First-principles data

Co2PtFe8 [C2/m, no. 12] | DFT-r2SCAN | mean atomic volume 12.1 Å³ per atom